Simulation summary

ZrHfC2 in R-3m, (0001) biaxial strain, ε = -1%; DFT (PBEsol); strain normal to the (0001) plane 0.582 %